fluorite CoSi<sub>2</sub> Σ11 (113)[1-10] STGB containing Si substituted for Co, 1.07 solute atoms per nm² by DFT (r2SCAN) (remark: not checked against measurements; the solute's site lies off the boundary plane) -> segregation energy from the same sort of site in bulk CoSi2 (negative if bound) (most stable site) 0.11 eV